| compound | method | favored charge state with the Fermi energy at the gap centre [e] |
|---|---|---|
| a vacancy of Se in free-standing monolayer WSe2 (2H) under 2% biaxial compression | rev-vdW-DF2 | 0.00 |